Computed values

Within GGA-PBEsol, CaTiAs2O8 (C2/m, No. 12) (remark: doubtful) is found to have an average electron effective mass of 1.16 m₀.
ZrAuAl (Pnma, No. 62) was studied in r²SCAN, where its volume per atom equals 18 Å³ per atom.